DFT results

Formula & Symmetry & System & Method & Remark & Result \\
\hline
SnGeSi6 & Amm2 & neutral Ge vacancy, 64-atom cell & GFN1-xTB (tight binding) & - & calculated gap between filled and empty levels 0.000 eV \\
PdSn2 & Fm-3m & neutral V(Sn) defect, 24-site supercell, μ_Pd at the Pd-rich limit & PBEsol & - & formation energy 0.5 eV \\
Ti2AlC MAX phase & - & Pt(Ti) defect, 6.25% Pt-doped & MN15-L & - & density of states within about 0.4 eV of the Fermi level 0.403 states/eV per atom \\
NbSn3S8 & P3m1 & Sb substituting for S (site 3 of 8), 1 in 24 & r2SCAN+SOC & doubtful: it includes the strain energy of another functional's geometry & substitution energy 2.4 eV \\
InGaSSe & Pmn21 & (100) surface, 7.7 Å slab & LDA & - & electron affinity 4.7 eV \\
BaNiCu2 & R-3m & Pd(Cu) defect, 1-in-16 replacement & LDA & - & density of states within about 0.4 eV of the Fermi level 0.617 states/eV per atom \\
Ta3W2Mo & Pm & - & r²SCAN & - & density of states within about 0.4 eV of the Fermi level 0.722 states/eV per atom \\
Cu2Te2O5Cl2 & P-4 & - & HSE06 & not the ground state; doubtful & calculated widest gap near the Fermi level 3.059 eV \\